DFT results

At the r2SCAN+rVV10 level, the (0001) surface of hexagonal Th$_2$BaSi$_6$ (P6/mmm) shows a work function of 2.17 eV.
At the VASP (PBEsol with hybrid band edges) level, 575 °C-grown Si_(1−x)Ge_x:Ga (x = 10%, Ga concentration 10^18.1 cm⁻³) (remark: in holes, at the solubility limit) shows a log₁₀(doping limit/cm⁻³) of 18.55.